Calculated properties

r2SCAN on r2SCAN+rVV10 geometries gives a surface Zr atom (bonded to 6 O, and to O of the adsorbate; 1.8 Å below the adsorbate-free surface's top heavy atom) beside the adsorbed product of the step OH* + MeSO3H → O3SMe* + H2O on ZrO2(-111) (monoclinic, hydroxylated, bridging OH at 4.5 nm⁻²) (surface coverage 0.75 nm⁻²) (remark: the product may have lower forms) a ground-state q_Bader(Zr) of 2.66 e and a Bader charge of Zr with the core hole (hole charge included) of 2.71 e.